Computed values

With HSEsol, we obtain for Ca2SF2 (P-3m1, trigonal) (remark: without LO-TO splitting) a highest-frequency Γ mode without LO–TO splitting of 336 cm⁻¹.